Simulation summary

Calculations on the Ti2CO(11-20) surface in R-3m, no. 166 (thickness t = 7.5 Å) with DFT (PBEsol) yield a mean distance to the nearest neighbour of 2.039 Å, a distance between the film's outermost nuclei of 6.094 Å and a shortest distance between two atoms of 2.002 Å.